First-principles data

diamond-cubic germanium, Au on a lattice site, at the measured lattice, charge -2, spin 1/2, about Cs symmetry, nucleus: Au with 4 Ge at 2.42 to 2.45 Å, part of the defect, 2.45 Å from the atom with the most spin by DD-PBE0 on HSE06 geometries (remark: transition-metal guests' couplings missed their lab check; sensitive to the k-mesh; rough, as it's sensitive to the k-mesh; the orbital term is left out, and may be large) -> isotropic part of the ¹⁹⁷Au hyperfine tensor -12.0 MHz, gold-197 anisotropic hf parameter b (A∥ = a + 2b) 12.7 MHz
diamond cubic Si [Fd-3m], Au on Si's site next to Ga on Si's site, charge -1, spin 1/2, about Cs symmetry, nucleus: Au with 3 Si at 2.36 to 2.39 Å and 1 Ga at 2.65 Å, part of the defect, 2.39 Å from the atom with the most spin by r2SCAN on HSE06 geometries (remark: transition-metal guests' couplings missed their lab check; the orbital term is left out, and may be large) -> isotropic part of the ¹⁹⁷Au hyperfine tensor -39.8 MHz, gold-197 anisotropic hf parameter b (A∥ = a + 2b) 18.5 MHz